DFT results

| crystal | case | method | remark | result |
|---|---|---|---|---|
| bare (100) face of TiN | C atom (bonded to 2 O and C) of intact adsorbed acetic acid, coverage 0.86 per nm² | r2SCAN on r2SCAN+rVV10 geometries | - | initial-state Bader charge of C (no core hole) 1.60 e; final-state Bader charge of C, including the core-hole charge 0.32 e; adsorbate's uptake of Bader electrons in response to core ionisation (overstates the charge transfer) 1.11 |
| tetragonal (P42/nmc) HfO2 with Si on 6.25% of the cation sites | clamped to the polar phase's (111) plane at 0% biaxial strain, in its own lowest orientation, one quasi-random Hf30Si2O64 cell | HSE06 on r2SCAN+rVV10 geometries | the same calculation in r2SCAN+rVV10 missed its lab check; the tetragonal cell is distorted, and is tetragonal only on average | energy relative to the polar orthorhombic Pca2_1 film -18.9 meV per formula unit |
| the gas-phase dissociation Ir(O2CH)2 → Ir(O2CH) + O2CH | - | B2GP-PLYP-D3(BJ)//ωB97X-D3(BJ) | not checked against measurements; a ground state's spin is unsure | dissociation energy at 0 K 5.19 eV |
| monolayer H-MoTe2 on a polar monolayer of CuInP2S6 | √3×√3 on 1×1 cells, rotated by 30°, the polar layer strained to fit, the polar layer's dipole away from H-MoTe2, which lies on its side without the Cu | HSE06-D3(BJ) on r2SCAN+rVV10 geometries | not checked against measurements | electrostatic potential step ΔV (upper minus lower vacuum) -0.490 V |
| Al adatom on the Al/Hf-terminated (001) surface of CrB-type HfAl | ideal cut | r2SCAN | not checked against measurements; uses lower magnetic states in which it wasn't relaxed; this ideal face wouldn't be stable in equilibrium | jump attempt frequency across [100] in Vineyard's harmonic transition state theory 150 THz; imaginary frequency at the top of the migration barrier across [100], given as a positive number 2.7 THz |
| gas-phase reaction PbBr → Pb + Br | - | r2SCAN-D4//PBE0-D3(BJ) | spin-orbit coupling is treated only roughly | bond dissociation enthalpy (BDE) at 298 K 271.2 kJ mol⁻¹ |
| N3≡Ga• dangling bond near the SiO2/GaN polar-face interfaces | 0.7 Å into the GaN from interface 1, the Ga face, (0001), of GaN against SiO2, total charge 0, reaction: Ga• + H2O → Ga-OH + H | LC-ωPBE | one path at one site in one model; the dangling bond's spin starts on another atom; the released atom ends up bonded, not free; not checked against measurements | initial-state energy on the reaction path, measured from the bare neutral dangling bond and isolated H2O -1.41 eV |
| zinc blende Ga0.75Sc0.25N with B on 4.17% of the cation sites | stress-free, one quasi-random Ga34Sc12B2N48 cell | HSE06 on r2SCAN+rVV10 geometries | not checked against measurements | valence-band maximum relative to that of the wurtzite phase, aligned at the anions -0.14 eV; ΔEc relative to wurtzite (anion-aligned) -0.15 eV |
| conversion of aqueous [Ru(H2O)6]²⁺ to [Ru(C5H7O2)(H2O)4]⁺ with uptake of one C5H7O2⁻ and loss of 2 H2O | ligand, in any protonation state: acetylacetonate | DLPNO-CCSD(T)/CBS//B3LYP-D4 plus ωB97M-V/SMD solvation with no outer waters | the same calculation in ωB97M-V/SMD missed its lab check; the method's mean absolute error on like measurements is 9.5 log units; a structure keeps a stray imaginary mode | binding constant expressed as log10 K at 25 °C 20.0 |
| [WO2F2(H2O)2] = [WO2F2(OH)(H2O)]⁻ + H⁺ in aqueous solution | - | ωB97M-V/SMD//B3LYP-D4 with no outer waters and a literature proton hydration energy | this method missed its lab check; the method's mean absolute error on like measurements is 4.1 log units | acid dissociation constant (pKa) at 25 °C -2.0; standard Gibbs free energy change for the reaction at 25 °C -11.2 kJ mol⁻¹ |
| a 4-layer stack of WSe2 in AbA BcB CbC AcA stacking | sites lettered from the bottom, anions in capitals | LDA | not checked against measurements | VBM relative to the vacuum level above -5.028 eV; E_CBM − E_vac (top side) -4.025 eV |
| reaction SiHI3* → SiHI2* + I* on Si-terminated ZrSi2(021) (axes c < a < b) | - | harmonic transition-state theory on RPBE//rev-vdW-DF2 | no saddle, as the path falls straight to the products; the reactant is unbound in this method, so this means little | log10 of the forward rate constant in s⁻¹ at 200 °C 13.0; log10 of the forward rate constant in s⁻¹ at 300 °C 13.1; log10 of the forward rate constant in s⁻¹ at 400 °C 13.1 |
| Mo(110) + 14.3 Br/nm² (adsorbed on the bare surface) | reaction Br(g) → Br(surface), 0.84 nm² cell | r2SCAN+rVV10 | this method missed its lab check; a rebuilt layer, which a real surface needn't reach | average reaction energy from zero to this coverage -3.01 eV |
| vacancy on an N site in a TiN(001)/a-SiO2/TiN(001) stack enriched by 1.7 O atoms per square nanometre | in the electrode's outer plane at interface 1, at a site bonded to 5 Ti, 8.6×10¹³ per cm² | PBEsol | one site in one model; only its sign was checked against measurements | electron barrier shift (positive for an increase in effective work function) -0.02 eV |
| amorphous In-Ga-Zn oxide (In:Ga:Zn = 3:1:1) | O atom (bonded to 1 In, 2 Ga and 1 Zn; to 2 Ga and 1 Zn without the defect; 2.73 Å from the defect) at an O vacancy holding one H (charge -1; as H on metal; the missing O was bonded to 2 In and 1 Ga; nearest metals Ga at 1.9 Å, In at 2.2 Å, In at 2.5 Å, In at 3.5 Å and In at 3.7 Å) | LAK on r2SCAN geometries | such values missed their lab check; a learned potential made the glass; it may ionize in a larger cell; metals trap two of the electrons, and in HSE06 such forms are almost never as stable as charge +1; the sign means little, as η is near 1 | ¹⁷O QCC (C_Q) -1.18 MHz |
| reaction AlH(Cp)* → Al(Cp)* + H* on Al-terminated RuAl(100) | - | harmonic transition-state theory on rev-vdW-DF2 | this method missed its lab check on barriers | log10 of the forward rate constant in s⁻¹ at 200 °C 7.6; log10 of the forward rate constant in s⁻¹ at 300 °C 8.6; log10 of the forward rate constant in s⁻¹ at 400 °C 9.4; log10 of the site-normalized backward rate constant in s⁻¹ at unit coverages, 300 °C 12.6 |